First-principles data

| Formula | Space group | Case | Functional | Remark | m_e* [m0] |
|---|---|---|---|---|---|
| NbLiO3 | C2/m | -1.5% equibiaxial strain in (010) | LDA | doubtful | 3.34 |
| GeSnI4 | - | sheet, in-plane ε_xx = ε_yy = +0.75% | GGA-PBE | - | 0.26 |
| GaAlN2 | Pmn21 | +1.6% biaxial strain in the (001) plane | LDA | - | 0.24 |
| Al2YLuO6 | P-3m1 | - | TPSS | - | 0.38 |